DFT results

With HSE06, we obtain for the Ta_i defect in YAl3N4 (Cm, #8) (atomically ordered alloy) (remark: this charge state isn't settled) a distance between Ta and its nearest neighbor N in the +2 charge state of 1.95 Å, a distance between Ta and its nearest neighbor N in the +1 charge state of 2.14 Å, a distance between Ta and its nearest neighbor N in the 0 charge state of 2.15 Å and a distance between Ta and its nearest neighbor N in the -2 charge state of 1.93 Å.